At the r2SCAN on HSE06 geometries level, interstitial F next to interstitial O in 4H-SiC in P63mc (4H polytype, charge 0, spin 1/2, about Cs symmetry, nucleus: Si with 4 C at 1.88 to 1.91 Å, 4.6 Å from the atom with the most spin) (remark: this charge is never the stable one) shows a spin density integrated over the atom's Voronoi cell of 0.025 electrons.
At the DFT-HSE06 level, Pt on the Si site (Pt_{Si}) in α-quartz silicon dioxide (charge +1, spin 1/2, about C2 symmetry, nucleus: Si with 4 O at 1.59 to 1.68 Å, 3.13 Å from the atom with the most spin, mean of 2 alike) (remark: the ground state is unsure) shows a spin density integrated over the atom's Voronoi cell of 0.001 electrons and a d-projected spin magnetization within the atom's PAW sphere of 0.001 electrons.
According to PBEsol on HSE06 geometries, a complex of the C interstitial and the C interstitial (C_{i}–C_{i}) in diamond cubic silicon in Fd-3m, no. 227 (charge -1, spin 1/2, about Cs symmetry, nucleus: Si with 2 C at 1.78 to 1.86 Å and 3 Si at 2.32 to 2.48 Å, 1.86 Å from the atom with the most spin, mean of 2 alike) has a spin density integrated over the atom's Voronoi cell of 0.021 electrons.
At the PBEsol on HSE06 geometries level, a N interstitial (N_{i}) in beta-silicon nitride (charge +2, spin 1/2, about Cs symmetry, nucleus: Si with 4 N at 1.68 to 1.94 Å, 2.48 Å from the atom with the most spin) shows a spin density integrated over the atom's Voronoi cell of 0.033 electrons.
At the DFT-HSE06 level, the Mo interstitial (Mo_{i}) in monoclinic hafnia (charge -1, spin 1/2, about C1 symmetry, nucleus: Hf with 7 O at 2.03 to 2.26 Å, 3.59 Å from the atom with the most spin) shows a spin density integrated over the atom's Voronoi cell of 0.005 electrons and a d-projected spin magnetization within the atom's PAW sphere of 0.004 electrons.